Simulation summary

Q: What does ωB97M-V//ωB97X-D3(BJ) give for anion dissociation (InO2⁻ → InO⁻ + O, gas phase) (remark: not checked against measurements)?
A: The D(0 K) is 3.68 eV.

Task: estimate the r2SCAN+rVV10//rev-vdW-DF2 result for Mo(N(CH3)2)(NH2) adsorbed on Mo/N-terminated β-Mo2N(001) (remark: the same calculation in rev-vdW-DF2 missed its lab check).
Answer: formation energy taking Mo(s), CH4(g), NH3(g) and H2(g) as the reference states 0.46 eV

Q: What does PBEsol on HSE06 geometries give for a vacancy of O next to a vacancy of Si in HfSiO4 (I41/amd) (charge -1, spin 1/2, about C1 symmetry, nucleus: O with 2 Hf at 1.92 to 1.99 Å, 2.58 Å from the atom with the most spin) (remark: this charge is never the stable one)?
A: The isotropic ¹⁷O hyperfine constant A_iso is -16.1 MHz, the ¹⁷O anisotropic HFCC A_aniso (A∥ = A_iso + 2A_aniso) is -9.71 MHz, the quadrupolar coupling constant χ of oxygen-17 is 1.39 MHz and the spin-up minus spin-down electron count in the atom's Voronoi cell is 0.062 electrons.

Task: estimate the r2SCAN on r2SCAN+rVV10 geometries result for one CO2 molecule in organosilicate glass (SiCOH) with CH2 as a quarter of its bridges (modelled as Si32C16O48H32) (at one cell's lowest site, centred 2.94 Å from the nearest atom of the undisturbed glass, closest contact O to H 2.75 Å) (remark: not checked against measurements; the glass is a bond-switching model).
Answer: E(host + dissolved gas) − E(host) − E(free gas) -0.23 eV

Q: What does r2SCAN+rVV10 give for atomic F adsorbed on fluorinated α-Al2O3(0001), with 15.3 bridging F per nm² (0.73/nm² coverage) (remark: the gap nearly closes, so it's sensitive to the cell and method; a bond of the surface opens)?
A: The slab deformation energy is 5.52 eV, the interaction energy (E_int) of the distorted fragments, adsorbate and surface is -6.43 eV, the nonlocal vdW term of the adsorption energy is 0.01 eV, the ZPE change on adsorption is 0.06 eV and the largest harmonic wavenumber of the adsorbed species is 917 cm^-1.

Task: estimate the optB88-vdW//rev-vdW-DF2 result for TaNBr2/ε-TaN(10-11) (N-terminated surface) (remark: the same calculation in rev-vdW-DF2 missed its lab check).
Answer: formation energy taking Ta(s), HBr(g), NH3(g) and H2(g) as the reference states -5.88 eV

Q: What does r2SCAN+rVV10 give for the reaction SnCl4(g) + H* → SnCl3* + HCl(g) (exchange with a surface group; the two bonds swap partners) at a surface Ge atom next to Si on Si(001)-2x1:H (surface supercell of 2.36 nm²)?
A: The zero-point energy correction to the activation energy from the adsorbed state is -0.11 eV, the zero-point correction to ETS, with the separated reactants as the zero of energy is -0.09 eV, the ZPE shift of the initial-state adsorption energy (before reaction) is 0.01 eV and the zero-point vibrational contribution to the energy of reaction, from isolated reactants to isolated products is -0.04 eV.

Task: estimate the RPBE//rev-vdW-DF2 result for the reaction HCl* → Cl* + H* on Co(0001) (remark: the path may rise further; only an estimate, as no saddle converged; the reactant is unbound in this method, so this means little).
Answer: barrier height from the adsorbed reactant to the transition state 0.21 eV

Q: What does transition-state theory on CCSD(T)//PBE0-D3(BJ) give for the gas-phase reaction Hf(NMe2)3(NEtMe) → Hf(NHMe)(NMe2)3 + C2H4 (remark: not checked against measurements)?
A: The common logarithm of the unimolecular rate coefficient in the high-pressure limit (s⁻¹), 200 °C is -17.5, the common logarithm of the unimolecular rate coefficient in the high-pressure limit (s⁻¹), 300 °C is -12.2 and the common logarithm of the unimolecular rate coefficient in the high-pressure limit (s⁻¹), 400 °C is -8.4.

Task: estimate the LAK on r2SCAN geometries result for heavily doped Si (Fd-3m) with As substituting for 1.85% of the host atoms (9.2×10²⁰ cm⁻³) (neutral dopants on a regular lattice, r2SCAN cell of the dopant-free crystal, SOC off) (remark: the same calculation in HSE06 missed its lab check).
Answer: m*e,opt of the undoped host in the RBA at matched carrier density 0.380 m₀ and unscreened Drude plasma frequency of the pure host with equivalent rigid-band electron doping 1.83 eV

Q: What does ωB97M-V//ωB97X-D3(BJ) give for the gas-phase dissociative electron attachment e⁻ + GeEtCl2 → GeCl2⁻ + C2H5 (remark: not checked against measurements)?
A: The reaction threshold energy from thermochemistry at 0 K is -0.31 eV.

Q: What does ωB97M-V/C-PCM//B3LYP-D4 give for the aqueous cleavage of the Ga-As bond of Ga(OH)2(H2O)-AsH2 (a cluster model of GaAs) by water (no further explicit waters, etchant at 1 mol/L, hydrolysis) (remark: this method missed its lab check; the change with temperature is unreliable; the metal has fewer neighbors than in many solids, so may react far more easily than its film; the metal may hold too few waters; ωB97M-V's barriers on metals are below measured ones)?
A: The log10 of the reaction rate per bond in 1/s from the Eyring equation for pure water at 80 °C is -3.3 and the log10 of the reaction rate per bond in 1/s from the Eyring equation for pure water at 160 °C is -1.3.